DFT results

Formula	Case	Method	Remark	Result
amorphous SiO<sub>2</sub> surface at a coverage of 4.1 OH per nm²	C atom (in a molecule with no bond to the surface; bonded to 3 H and Si; one of 3 alike) of intact adsorbed SiMe3Cl, adsorbed at a surface density of 0.69 × 10¹⁴ per cm²	HSE06 ΔSCF on r2SCAN+rVV10 geometries	not checked against measurements; one small patch, and a learned potential made the glass; the surface is metastable, as it has a lower form	core-level C 1s binding-energy shift (relative to C bonded to 3 H and Si in gaseous SiMe3Cl) -0.66 eV
β-Ga<sub>2</sub>O<sub>3</sub>	Vac<sub>O</sub>-Vac<sub>O</sub> complex, 3-fold Ga-coordinated O site (mean distance 1.91 Å) and 3-fold Ga-coordinated O site (mean distance 1.87 Å), total magnetic moment 0 μB for q = +2 and 1 μB for q = +1	HSE	one charge is never the lowest (negative U); from an extrapolated curve; such values missed their lab check	relaxation energy (charge +1, from the geometry of charge +2) 1.26 eV; Huang Rhys factor (charge +1, from the geometry of charge +2) 55
Al(CH<sub>3</sub>)Cl<sub>2</sub>(ads) → Al(CH<sub>3</sub>)Cl(ads) + Cl(ads) on the Rh(211) surface	-	harmonic transition-state theory on r2SCAN+rVV10//rev-vdW-DF2	the same calculation in rev-vdW-DF2 missed its lab check on barriers; the slab's lower magnetic state isn't used	log10 of the forward rate constant in s⁻¹ (200 °C) 11.7; log10 of the forward rate constant in s⁻¹ (300 °C) 11.8; log10 of the forward rate constant in s⁻¹ (400 °C) 11.9; log10 of the backward rate constant in s⁻¹ (300 °C, per site at unit coverages) 8.8; log10 of the reaction probability per collision from the gas (300 °C) 0.0
a-HfO<sub>2</sub> with a surface OH coverage of 6.7 per nm²	reaction O-H* + MoCl5 → O-MoCl4* + HCl at a full inhibitor layer of butylphosphonic acid (bound by BuPO3H2 + OH* → PC4H10O3* + H2O; 3.3 per nm²), simulation cell cross-section 1.19 nm²	optB88-vdW//r2SCAN+rVV10	not checked against measurements; one patch of a glass that a learned potential made; the separated products may be too high	reaction energy (from the separated reactants to the separated products) -0.86 eV